r²SCAN run on Ga5N3SeS2 (Pmm2) finished: reflectance (589 nm) = 20.97 %, optical constant n at 589 nm = 2.684, optical extinction coefficient at a wavelength of 589 nm = 0.110, optical constant n at 193 nm = 2.686, optical extinction coefficient at a wavelength of 193 nm = 1.832
r²SCAN run on Ca2 Co1 Mo1 O6 (No. 87) finished: reflectance (589 nm) = 16.48 %, optical constant n at 589 nm = 2.177, optical extinction coefficient at a wavelength of 589 nm = 0.577, optical constant n at 193 nm = 1.675, optical extinction coefficient at a wavelength of 193 nm = 0.957
GGA-PBEsol run on Co4 Ir1 Ti1 (No. 216) (remark: doubtful) finished: reflectance (589 nm) = 62.74 %, optical constant n at 589 nm = 3.946, optical extinction coefficient at a wavelength of 589 nm = 4.231, optical constant n at 193 nm = 0.896, optical extinction coefficient at a wavelength of 193 nm = 2.168
HSE run on CuC4N6 (P42/mnm) finished: reflectance (589 nm) = 7.103 %, optical constant n at 589 nm = 1.727, optical extinction coefficient at a wavelength of 589 nm = 0.000, optical constant n at 193 nm = 2.065, optical extinction coefficient at a wavelength of 193 nm = 0.080
r²SCAN run on Pb1 Se4 Zn3 (No. 221) finished: reflectance (589 nm) = 47.40 %, optical constant n at 589 nm = 4.349, optical constant n at 193 nm = 1.182, optical extinction coefficient at a wavelength of 193 nm = 1.933
HSE06+BSE run on Al1 K1 Se2 (No. 15) finished: reflectance (589 nm) = 14.77 %, optical constant n at 589 nm = 2.248
GGA-PBEsol run on Ca6 O8 Pt1 (No. 225), neutral Li interstitial (Li_i), 30-atom supercell finished: reflectance (589 nm) = 13.37 %, optical constant n at 589 nm = 2.074, optical extinction coefficient at a wavelength of 589 nm = 0.356, optical constant n at 193 nm = 1.631, optical extinction coefficient at a wavelength of 193 nm = 0.768
DFT-LDA run on Al8 Pt5 Ru3 (No. 221) (remark: doubtful) finished: reflectance (589 nm) = 47.71 %, optical constant n at 589 nm = 2.677, optical extinction coefficient at a wavelength of 589 nm = 2.638
r²SCAN run on 3R-AgAlO2, Te replacing Ag (TeAg), 25% Te-doped finished: reflectance (589 nm) = 17.40 %, optical constant n at 589 nm = 2.423, optical extinction coefficient at a wavelength of 589 nm = 0.131, optical constant n at 193 nm = 1.601, optical extinction coefficient at a wavelength of 193 nm = 1.151
GGA-PBEsol run on ordered Ni4Zn1.5Hg1.5Ge (No. 38) finished: reflectance (589 nm) = 49.04 %, optical constant n at 589 nm = 2.236, optical extinction coefficient at a wavelength of 589 nm = 2.661, optical constant n at 193 nm = 1.345, optical extinction coefficient at a wavelength of 193 nm = 2.244
r²SCAN run on Al1 Ir3 Y2 (No. 166) finished: reflectance (589 nm) = 51.84 %, optical constant n at 589 nm = 3.315, optical extinction coefficient at a wavelength of 589 nm = 2.986, optical constant n at 193 nm = 1.605, optical extinction coefficient at a wavelength of 193 nm = 1.843
r2SCAN+D3(BJ) run on TaV2SnS8 (P2/m) finished: reflectance (589 nm) = 32.61 %, optical constant n at 589 nm = 3.237, optical extinction coefficient at a wavelength of 589 nm = 1.122, optical constant n at 193 nm = 2.000, optical extinction coefficient at a wavelength of 193 nm = 1.721